DFT-r2SCAN run on K2BiCu3F12 (space group R-3m, No. 166) finished: formation enthalpy = -2.25 eV per atom
DFT-r2SCAN run on Ca3In4Ge2 (space group P-62m, No. 189) finished: formation enthalpy = -0.54 eV per atom
r2SCAN+rVV10 run on TiTaTe4 (space group P2/m, No. 10) finished: formation enthalpy = -0.61 eV per atom
DFT-r2SCAN run on Sr3N2 (space group C2/m, No. 12) finished: formation enthalpy = -0.63 eV per atom [experiment: Sr3N2 (phase not stated): formation enthalpy = -93.4 kcal/mol (298 K)]
DFT-r2SCAN run on Mn2CrGe (space group F-43m) finished: formation enthalpy = -0.05 eV per atom
r2SCAN+U+rVV10 run on SrAg2NiCl8 (space group P2/m, No. 10) finished: formation enthalpy = -1.12 eV per atom
r2SCAN+rVV10 run on Eu2SI2 (space group R-3m, No. 166) finished: formation enthalpy = -2.07 eV per atom
DFT-r2SCAN run on La2Pd6P (space group R-3m) finished: formation enthalpy = -0.89 eV per atom
DFT-r2SCAN run on MgAgCd2 (space group Pmmn, No. 59) finished: formation enthalpy = -0.12 eV per atom
r2SCAN+rVV10 run on C17H15BrOS (space group P21) finished: formation enthalpy = -0.06 eV per atom
r2SCAN+U run on KWF6 (space group P-1) finished: formation enthalpy = -2.95 eV per atom [experiment: KWF6 (phase not stated): formation enthalpy = -2224 kJ/mol (single crystal)]
DFT-r2SCAN run on Hf3Ge (space group P4_2/n, No. 86) finished: formation enthalpy = -0.52 eV per atom